First-principles data

hexagonal MgMoN2 (P6_3/mmc, #194) by r2SCAN → density 6.38 g cm⁻³, cohesion energy 5.30 eV/atom
orthorhombic BaPa2TiN5 (Immm, #71) by HSE06 → density 9.19 g cm⁻³
pyrochlore Hg2Os2O7 by r2SCAN → density 10.91 g cm⁻³, energy relative to the most stable decomposition products -49 meV atom⁻¹, cohesion energy 4.27 eV/atom, D(EF) 0.11 per eV per atom
hexagonal Fe2Ge (P6/mmm, #191) by r2SCAN → density 6.94 g cm⁻³, cohesion energy 4.16 eV/atom, D(EF) 0.585 per eV per atom
MnSb2Te4 (R-3m) by r2SCAN → density 6.07 g cm⁻³, energy relative to the most stable decomposition products 10 meV atom⁻¹, cohesion energy 2.73 eV/atom
orthorhombic BaFe4O7 (Pmmn, #59) by r2SCAN+U → density 4.90 g cm⁻³
monoclinic barium carbonate (BaCO3) (P2_1/m, #11) by PBE → density 3.97 g cm⁻³, energy relative to the most stable decomposition products 43 meV atom⁻¹, cohesion energy 6.07 eV/atom; vs measured: BaCO3 (Pnma): density 4.3 g/cm³ (288 K)
monoclinic LiOH·H2O (C2/m, #12) by r2SCAN+rVV10 → density 1.59 g cm⁻³, energy relative to the most stable decomposition products -20 meV atom⁻¹, cohesion energy 3.78 eV/atom; vs measured: density 1.51 g/cm³ (293 K)
SrCa(CO3)2 (Pmc21) by r2SCAN → density 3.34 g cm⁻³, energy relative to the most stable decomposition products 3 meV atom⁻¹, cohesion energy 6.06 eV/atom
Cs12Cr5O16F7 (R-3m) by r2SCAN+U → density 4.14 g cm⁻³, energy relative to the most stable decomposition products 37 meV atom⁻¹
hexagonal lanthanum(III) fluoride (LaF3) (P6_3/mmc, #194) by r2SCAN+rVV10 → density 5.99 g cm⁻³, cohesion energy 6.26 eV/atom; vs measured: LaF3 (P-3c1): density 5.94 g/cm³ (given as specific gravity), cohesive energy 6.13 eV per atom (heats of formation)
orthorhombic V4IrPtB4 (Pmmm, #47), nonmagnetic calculation by r2SCAN → density 10.32 g cm⁻³, cohesion energy 6.36 eV/atom, D(EF) 0.704 per eV per atom
1T-TaSe2 (P-3m1) by PBE → density 7.70 g cm⁻³, energy relative to the most stable decomposition products 21 meV atom⁻¹, cohesion energy 5.26 eV/atom, D(EF) 0.58 per eV per atom; vs measured: density 8.569 g/cm³ (1T)
orthorhombic ScPtCu (Cmcm, #63) by r2SCAN → density 10.26 g cm⁻³, energy relative to the most stable decomposition products 15 meV atom⁻¹, cohesion energy 5.40 eV/atom, D(EF) 0.59 per eV per atom
orthorhombic CdNpO4 (Cmmm, #65) by r2SCAN → density 8.15 g cm⁻³, energy relative to the most stable decomposition products -65 meV atom⁻¹, cohesion energy 5.28 eV/atom
monoclinic niobium(IV) oxychloride (NbOCl2) (C2, #5) by PBE → density 3.06 g cm⁻³, energy relative to the most stable decomposition products -43 meV atom⁻¹, cohesion energy 5.10 eV/atom
tetragonal Fe2O(PO4) (I4_1md, #109) by r2SCAN → density 4.14 g cm⁻³, cohesion energy 5.37 eV/atom; vs measured: Fe2O(PO4) (α, Pnma): density 4.039 g/cm³ (single crystal)
rhombohedral ZnBe5N4 (R3m, #160) by r2SCAN → density 3.70 g cm⁻³, cohesion energy 4.92 eV/atom
hexagonal NaBaYF6 (P-62c, #190) by r2SCAN → density 4.82 g cm⁻³, energy relative to the most stable decomposition products 38 meV atom⁻¹, cohesion energy 5.43 eV/atom
rhombohedral La2Ni6Zn11 (R-3m, #166) by r2SCAN → density 7.95 g cm⁻³, cohesion energy 2.96 eV/atom, D(EF) 0.61 per eV per atom
tetragonal SrMgMn2O4 (I-42m, #121) by r2SCAN → density 4.54 g cm⁻³, energy relative to the most stable decomposition products 107 meV atom⁻¹, cohesion energy 5.02 eV/atom
orthorhombic boric oxide (B2O3) (Pbcn, #60), nonmagnetic calculation by r2SCAN → density 3.09 g cm⁻³, cohesion energy 6.70 eV/atom; vs measured: B2O3 (amorphous): density 1.84 g/cm³ (glass, relative density); B2O3 (phase not stated): cohesive energy 6.467 eV per atom (heats of formation)
hexagonal barium magnesium orthosilicate (BaMgSiO4) (P6_3, #173) by r2SCAN → density 3.98 g cm⁻³, energy relative to the most stable decomposition products 26 meV atom⁻¹, cohesion energy 5.98 eV/atom
rhombohedral ordered Zr0.2Ti0.8N (R-3m, #166) by PBE → density 5.81 g cm⁻³, energy relative to the most stable decomposition products 33 meV atom⁻¹, cohesion energy 7.06 eV/atom, D(EF) 0.43 per eV per atom
cubic ScAg2Al (Fm-3m, #225) by PBE → density 6.62 g cm⁻³, energy relative to the most stable decomposition products -18 meV atom⁻¹, cohesion energy 3.49 eV/atom, D(EF) 0.41 per eV per atom
cubic polonium(IV) oxide (PoO2) (Fm-3m, #225) by r2SCAN+rVV10 → density 9.95 g cm⁻³, cohesion energy 3.82 eV/atom; vs measured: density 8.96 g/cm³
cubic PdPb (Pm-3m, #221) by r2SCAN → density 12.66 g cm⁻³, cohesion energy 3.62 eV/atom, D(EF) 0.43 per eV per atom
tetragonal Rb3ZnF5 (P4/mmm, #123) by r2SCAN → density 4.27 g cm⁻³, energy relative to the most stable decomposition products 3 meV atom⁻¹, cohesion energy 3.76 eV/atom
monoclinic KZn3InO5 (P2_1/m, #11) by r2SCAN → density 5.72 g cm⁻³, energy relative to the most stable decomposition products 61 meV atom⁻¹, cohesion energy 3.83 eV/atom
orthorhombic strontium metaplumbate (Pnma, #62) by r2SCAN → density 7.71 g cm⁻³, energy relative to the most stable decomposition products -23 meV atom⁻¹, cohesion energy 4.56 eV/atom; vs measured: density 7.828 g/cm³ (perovskite, from unit-cell volume)
hexagonal Ni2MnSe3 (P6_3/mmc, #194) by r2SCAN+rVV10 → density 6.67 g cm⁻³, energy relative to the most stable decomposition products 5 meV atom⁻¹, cohesion energy 4.11 eV/atom
antiperovskite Mn3NiN (Pm-3m) by r2SCAN → density 6.75 g cm⁻³, energy relative to the most stable decomposition products 53 meV atom⁻¹, cohesion energy 4.19 eV/atom, D(EF) 0.56 per eV per atom